[r2SCAN] CuZnO2 [R3m], In substituting for Zn, 25% In: a-axis lattice constant = 3.256 Å, mean distance between the dopant and its 4 nearest neighbours = 2.063 Å, ΔV_atom/V_atom = 4.883 %
[PBE] GST124, Si-for-Sb substitution (Si_Sb) (site 2 of 2) in a sheet, 25% Si (remark: doubtful): WF = 4.62 eV
[PET-OMat-S (machine-learned potential)] HfTiSi4 [F222]: heat of formation = -0.48 eV atom⁻¹
[PBEsol] trigonal Al2Ta3Ti3C4 [P3m1]: electronic density of states near the Fermi level (within about 0.4 eV) = 0.361 states/eV per atom
[PBEsol] pyrite-type copper disulfide, neutral S interstitial (S_i), 24-atom cell, S-rich: energy of formation = 2.67 eV
[PBEsol] rhombohedral zinc zirconate [R3c], (11-20) face, 10.6 Å film: theoretical E_gap = 3.04 eV
[PBEsol] monoclinic magnesium metavanadate [C2/m], (110) face, 9.8 Å film: mean nearest-neighbour distance = 1.718 Å, z_max − z_min of the slab's atomic positions = 8.418 Å, smallest interatomic separation = 1.630 Å
[PBE] rhombohedral SnHfZn2O6 [R3], neutral Sn-on-Zn antisite defect (Sn_Zn) (site 2 of 2), 40-atom cell: mean outward relaxation of the nearest neighbours around the defect = 0.295 Å, largest displacement magnitude among host-lattice atoms = 0.298 Å
[PBE] tetragonal AgPd3 [I4/mmm], (100) face, 7.8 Å film: WF = 4.83 eV
[PBE+D3] In2GaAlO6 [P-6m2], neutral Al-on-In antisite, 30-atom cell, from the pure elements (remark: doubtful: it includes the strain energy of another functional's geometry): energy of formation = -3.11 eV
[PBEsol] monoclinic Ti2WNbO8 [Cm] (remark: doubtful: the cell isn't fully relaxed): electronic density of states near the Fermi level (within about 0.4 eV) = 0.238 states/eV per atom, G_VRH = 68.95 GPa, modulus of elasticity (Hill average) = 183.6 GPa, mixing energy relative to WTiO4 and NbTiO4 in the Cm structure = -11.76 meV atom⁻¹, Poisson's ratio from the Hill-averaged bulk and shear moduli = 0.332, longitudinal acoustic velocity (polycrystalline average) = 6.964 km/s
[PBE] orthorhombic NbTaNaKO6 [Pmm2] (remark: doubtful): electron band mass = 0.42 m₀
[MACE-MPA-0 (machine-learned potential)] orthorhombic Al3NiRu2 [Cmmm], (100) face, 6.2 Å film: γ_surf = 2.22 J/m²
[HSE06] Al5P2As3 [I-4m2], (100) surface, 5.9 Å film: theoretical E_gap = 0.88 eV
[PW91] rhombohedral Mg4SSe3 [R3m]: theoretical maximum bandgap in the neighbourhood of the Fermi energy = 2.926 eV, theoretical energy gap between occupied and unoccupied states = 2.926 eV
[PET-OMat-S (machine-learned potential)] MAX-phase Ti2CGe, Sc-for-Ti substitution (Sc_Ti), 1 in 16: substitutional energy = 0.39 eV
[HSEsol] chromium silicon telluride, Ag-for-Cr substitution (Ag_Cr) in a sheet, 1 in 6: theoretical maximum bandgap in the neighbourhood of the Fermi energy = 0.549 eV, total spin magnetic moment of the cell = 13 μB, maximum atom-resolved spin moment = 3.454 μB
[r2SCAN] tetragonal Cu6Sr2P5 [I4/mmm], As-for-P substitution (As_P) (site 3 of 3), 10% As: electronic density of states near the Fermi level (within about 0.4 eV) = 0.203 states/eV per atom
[PET-MAD-S 1.6 (machine-learned potential)] tetragonal Al4CuPt [P4/mmm] (remark: without LO-TO splitting): highest Γ-point phonon frequency = 320 1/cm
[HSE06@PBE] tetragonal ZnCd2SSe2 [I-4m2]: theoretical lowest direct bandgap = 1.698 eV
[PBE] hexagonal Bi4NaO6I [P6/mmm]: electron band mass = 0.34 m₀
[r2SCAN+D3(BJ)] monoclinic W2SSe3 [C2/m], two-dimensional crystal, 1 layer: cleavage energy = 0.45 J/m²
[PBE] orthorhombic HgZnSeTe [Pmm2], neutral Te-site vacancy (V_Te), under +0.5% of biaxial strain in the (100) plane ({100} on the underlying tetragonal axes), 32-atom cell, from the pure elements: energy of formation = 1.25 eV
[r2SCAN] trigonal Ga3InAs2Sb2 [P3m1], neutral Sb-on-As antisite defect (Sb_As) (next to 3 Ga and 1 In), under +1.6% of biaxial strain in the (0001) plane, 32-atom cell, from the pure elements (remark: doubtful: it includes the strain energy of another functional's geometry): energy of formation = 0.01 eV